- cubic ZnTa4Te4Se4 (F-43m, No. 216): r2SCAN+rVV10 mean atomic volume 24.7 Å^3/atom
- triclinic Cu2Mn3Ti(PO4)6 (P1, No. 1): r2SCAN+U mean atomic volume 11.9 Å^3/atom
- tetragonal HfMnRh4Zn2 (P4/mmm, No. 123): r²SCAN mean atomic volume 14.3 Å^3/atom
- SrZrNbIr2 (I-4m2): r²SCAN mean atomic volume 22.1 Å^3/atom
- triclinic C10H16Cu3N10Zn (P-1, No. 2): r2SCAN+rVV10 mean atomic volume 10.3 Å^3/atom
- cubic YAu2Cd (Fm-3m, No. 225): r²SCAN mean atomic volume 20.8 Å^3/atom
- orthorhombic Fe3Zn13 (Amm2, No. 38): r²SCAN mean atomic volume 13.5 Å^3/atom
- tetragonal cobalt(III) phosphate (I-4, No. 82): r2SCAN+U mean atomic volume 15.3 Å^3/atom
- NaTlRuBr6 (C2): r2SCAN+rVV10 mean atomic volume 31.6 Å^3/atom
- monoclinic Ba2SrTaO6 (P21/c, No. 14): r²SCAN mean atomic volume 16.4 Å^3/atom
- monoclinic CeAgCl5 (C2/c, No. 15): r2SCAN+rVV10 mean atomic volume 27.7 Å^3/atom
- orthorhombic BaAlSi2 (Pnma, No. 62): r²SCAN mean atomic volume 23.9 Å^3/atom